DFT results

r²SCAN+rVV10 run on substrate-free Hf0.5Zr0.5O2 film 6 cation layers thick, cut parallel to the (111) plane of the monoclinic P21/c crystal, Hf and Zr in alternate planes, bare, doped with 1 Si for Hf per 49 Å² cell, dopants in the middle layers (remark: not checked against measurements) finished: average bond-vector change from doping in the 1-from-surface cation layer, both-face mean = 0.04 Å, average bond-vector change from doping in the 2-from-surface cation layer, both-face mean = 0.11 Å, average bond-vector change from doping in the 3-from-surface cation layer, both-face mean = 0.29 Å
r²SCAN+rVV10 run on Pca2_1 ZrO2 (100) slab in vacuum (6 cation layers), clean 1×2 slab, polar direction c, 1 V_O and 2 substitutional Al on Zr sites per 51 Å² cell, dopants in cation layer 2 (surface = 1) (remark: not checked against measurements; the doped film is only metastable) finished: average bond-vector change from doping in cation layer 1, counting from the doped side = 0.60 Å, average bond-vector change from doping in cation layer 2, counting from the doped side = 0.67 Å, average bond-vector change from doping in cation layer 3, counting from the doped side = 0.12 Å, average bond-vector change from doping in cation layer 4, counting from the doped side = 0.04 Å, average bond-vector change from doping in cation layer 5, counting from the doped side = 0.03 Å, average bond-vector change from doping in cation layer 6, counting from the doped side = 0.02 Å
r²SCAN+rVV10 run on substrate-free ZrO2 film 6 cation layers thick, cut parallel to the (111) plane of the monoclinic P21/c crystal, unpassivated, 49 Å² surface cell containing 2 Gd_Zr and 1 oxygen vacancy, dopants mid-slab (remark: not checked against measurements) finished: average bond-vector change from doping in the 1-from-surface cation layer, both-face mean = 0.05 Å, average bond-vector change from doping in the 2-from-surface cation layer, both-face mean = 0.11 Å, average bond-vector change from doping in the 3-from-surface cation layer, both-face mean = 0.30 Å
r²SCAN+rVV10 run on unsupported (110) slab of rutile TiO2 (space group P42/mnm) containing 6 cation layers, 2×1 cell, bare, doped with 2 N for O and 1 O vacancy per 38 Å² cell, dopants in the middle layers (remark: not checked against measurements) finished: average bond-vector change from doping in the 1-from-surface cation layer, both-face mean = 0.03 Å, average bond-vector change from doping in the 2-from-surface cation layer, both-face mean = 0.05 Å, average bond-vector change from doping in the 3-from-surface cation layer, both-face mean = 0.29 Å
r²SCAN+rVV10 run on Pca2_1 HfO2 (010) slab in vacuum (6 cation layers), polar axis c, 2×1 cell, bare, doped with 2 Al for Hf and 1 O vacancy per 53 Å² cell, dopants in the second cation layer at the face with the higher vacuum level before doping (remark: not checked against measurements) finished: mean doping-induced bond-vector change in cation layer 1 from the face with the higher pre-doping vacuum level = 0.35 Å, mean doping-induced bond-vector change in cation layer 2 from the face with the higher pre-doping vacuum level = 0.45 Å, mean doping-induced bond-vector change in cation layer 3 from the face with the higher pre-doping vacuum level = 0.12 Å, mean doping-induced bond-vector change in cation layer 4 from the face with the higher pre-doping vacuum level = 0.03 Å, mean doping-induced bond-vector change in cation layer 5 from the face with the higher pre-doping vacuum level = 0.01 Å, mean doping-induced bond-vector change in cation layer 6 from the face with the higher pre-doping vacuum level = 0.00 Å
r²SCAN+rVV10 run on a free-standing (110) film of 6 cation layers cut from rutile (P42/mnm) TiO2, 2×1 cell, bare, doped with 2 Sc for Ti and 1 O vacancy per 38 Å² cell, dopants in the second cation layer (remark: not checked against measurements) finished: average bond-vector change from doping in cation layer 1, counting from the doped side = 0.34 Å, average bond-vector change from doping in cation layer 2, counting from the doped side = 0.33 Å, average bond-vector change from doping in cation layer 3, counting from the doped side = 0.09 Å, average bond-vector change from doping in cation layer 4, counting from the doped side = 0.04 Å, average bond-vector change from doping in cation layer 5, counting from the doped side = 0.02 Å, average bond-vector change from doping in cation layer 6, counting from the doped side = 0.01 Å
r²SCAN+rVV10 run on a free-standing (-111) film of 6 cation layers cut from monoclinic (P21/c) ZrO2, bare, doped with 2 Lu for Zr and 1 O vacancy per 44 Å² cell, dopants in the middle layers (remark: not checked against measurements) finished: average bond-vector change from doping in the 1-from-surface cation layer, both-face mean = 0.06 Å, average bond-vector change from doping in the 2-from-surface cation layer, both-face mean = 0.08 Å, average bond-vector change from doping in the 3-from-surface cation layer, both-face mean = 0.28 Å
r²SCAN+rVV10 run on Pca2_1 ZrO2 (001) slab in vacuum (6 cation layers), bulk polarization along c, 1×2 supercell (53 Å²) containing 2 Y in place of Zr in the central layers and 1 O vacancy, with 2 OH⁻ bound to the positive termination and as many H⁺ to the negative (remark: not checked against measurements; the doped film is only metastable) finished: layer-resolved mean bond-vector change on doping, cation layer 1 from the positive polar surface = 0.02 Å, layer-resolved mean bond-vector change on doping, cation layer 2 from the positive polar surface = 0.05 Å, layer-resolved mean bond-vector change on doping, cation layer 3 from the positive polar surface = 0.17 Å, layer-resolved mean bond-vector change on doping, cation layer 4 from the positive polar surface = 0.34 Å, layer-resolved mean bond-vector change on doping, cation layer 5 from the positive polar surface = 0.53 Å, layer-resolved mean bond-vector change on doping, cation layer 6 from the positive polar surface = 0.49 Å
r²SCAN+rVV10 run on wurtzite AlN (10-10) slab model (space group P63mc, 6 cation layers, no substrate), 3×2, bare, 1 Ga for Al per cell (92 Å²), dopants in the middle layers of the film (remark: not checked against measurements) finished: average bond-vector change from doping in the 1-from-surface cation layer, both-face mean = 0.00 Å, average bond-vector change from doping in the 2-from-surface cation layer, both-face mean = 0.01 Å, average bond-vector change from doping in the 3-from-surface cation layer, both-face mean = 0.01 Å
r²SCAN+rVV10 run on Pca2_1 Hf0.5Zr0.5O2 (100) slab in vacuum (6 cation layers), polar axis c, Hf and Zr in alternate planes, 1×2 cell, bare, doped with 1 N for O and 1 F for O per 51 Å² cell, dopants in the second cation layer at the face with the lower vacuum level before doping (remark: not checked against measurements; the doped film is only metastable) finished: mean doping-induced bond-vector change in cation layer 1 from the face with the higher pre-doping vacuum level = 0.01 Å, mean doping-induced bond-vector change in cation layer 2 from the face with the higher pre-doping vacuum level = 0.01 Å, mean doping-induced bond-vector change in cation layer 3 from the face with the higher pre-doping vacuum level = 0.03 Å, mean doping-induced bond-vector change in cation layer 4 from the face with the higher pre-doping vacuum level = 0.06 Å, mean doping-induced bond-vector change in cation layer 5 from the face with the higher pre-doping vacuum level = 0.10 Å, mean doping-induced bond-vector change in cation layer 6 from the face with the higher pre-doping vacuum level = 0.09 Å
r²SCAN+rVV10 run on isolated TiO2(101) slab of 6 cation layers cleaved from bulk anatase (I41/amd), 2×1, bare, 1 Zr for Ti per cell (39 Å²), dopants in the middle layers of the film (remark: not checked against measurements) finished: average bond-vector change from doping in the 1-from-surface cation layer, both-face mean = 0.01 Å, average bond-vector change from doping in the 2-from-surface cation layer, both-face mean = 0.01 Å, average bond-vector change from doping in the 3-from-surface cation layer, both-face mean = 0.07 Å
r²SCAN+rVV10 run on Pca2_1 Hf0.5Zr0.5O2 (001) slab in vacuum (6 cation layers), polar along c, Hf and Zr alternating plane by plane, 1×2 supercell, 2 OH⁻ added to the positive end and 2 H⁺ added to the negative end of the polarization, 2 La replacing Hf and 1 missing O per 53 Å² cell, dopants placed in the outermost cation layer at the positive end (remark: not checked against measurements; includes a lasting rearrangement of the host) finished: layer-resolved mean bond-vector change on doping, cation layer 1 from the positive polar surface = 0.69 Å, layer-resolved mean bond-vector change on doping, cation layer 2 from the positive polar surface = 0.25 Å, layer-resolved mean bond-vector change on doping, cation layer 3 from the positive polar surface = 0.08 Å, layer-resolved mean bond-vector change on doping, cation layer 4 from the positive polar surface = 0.03 Å, layer-resolved mean bond-vector change on doping, cation layer 5 from the positive polar surface = 0.01 Å, layer-resolved mean bond-vector change on doping, cation layer 6 from the positive polar surface = 0.01 Å
r²SCAN+rVV10 run on unsupported (101) nanosheet comprising 6 cationic layers of t-ZrO2 (P42/nmc), planes indexed in a 3.6 Å × 3.6 Å × 5.2 Å cell, no surface passivation, 1 substitutional Zn (Zr site, top cation layer) and 1 vacant O site per 45 Å² cell (remark: not checked against measurements; the doped film is only metastable) finished: average bond-vector change from doping in cation layer 1, counting from the doped side = 0.61 Å, average bond-vector change from doping in cation layer 2, counting from the doped side = 0.30 Å, average bond-vector change from doping in cation layer 3, counting from the doped side = 0.10 Å, average bond-vector change from doping in cation layer 4, counting from the doped side = 0.03 Å, average bond-vector change from doping in cation layer 5, counting from the doped side = 0.01 Å, average bond-vector change from doping in cation layer 6, counting from the doped side = 0.01 Å
r²SCAN+rVV10 run on freestanding (111)-oriented cubic fluorite CeO2 (Fm-3m) film 6 cation layers thick, 1×2 cell, bare, 2 Y on Ce sites and 1 O vacancy per 102 Å² cell, dopants in the outermost cation layer (remark: not checked against measurements) finished: average bond-vector change from doping in cation layer 1, counting from the doped side = 0.26 Å, average bond-vector change from doping in cation layer 2, counting from the doped side = 0.07 Å, average bond-vector change from doping in cation layer 3, counting from the doped side = 0.02 Å, average bond-vector change from doping in cation layer 4, counting from the doped side = 0.01 Å, average bond-vector change from doping in cation layer 5, counting from the doped side = 0.00 Å, average bond-vector change from doping in cation layer 6, counting from the doped side = 0.00 Å
r²SCAN+rVV10 run on substrate-free ZrO2 film 6 cation layers thick, cut parallel to the (-111) plane of the monoclinic P21/c crystal, unpassivated, 44 Å² surface cell containing 1 Ca_Zr and 1 oxygen vacancy, dopants mid-slab (remark: not checked against measurements) finished: average bond-vector change from doping in the 1-from-surface cation layer, both-face mean = 0.07 Å, average bond-vector change from doping in the 2-from-surface cation layer, both-face mean = 0.10 Å, average bond-vector change from doping in the 3-from-surface cation layer, both-face mean = 0.28 Å
r²SCAN+rVV10 run on substrate-free ZrO2 film 6 cation layers thick, cut parallel to the (001) plane of the monoclinic P21/c crystal, 2×1 in-plane supercell, bare slab, 1 Ba replacing Zr plus 1 O vacancy in a 54 Å² cell, dopants in the film's middle layers (remark: not checked against measurements; the doped film is only metastable) finished: average bond-vector change from doping in the 1-from-surface cation layer, both-face mean = 0.16 Å, average bond-vector change from doping in the 2-from-surface cation layer, both-face mean = 0.30 Å, average bond-vector change from doping in the 3-from-surface cation layer, both-face mean = 0.50 Å